Simulation summary

[r2SCAN on r2SCAN+rVV10 geometries] Rh(111) (clean surface), surface Rh atom (bonded to 9 Rh, and to Co of the adsorbate; level with the adsorbate-free surface's top heavy atom) beside intact adsorbed CoCp(CO)2, coverage 1.01 per nm² (remark: at best metastable, as a reacted form is lower): ground-state partial charge on Rh from Bader analysis = -0.05 e, Bader charge on core-ionised Rh, counting the hole's positive charge = -0.16 e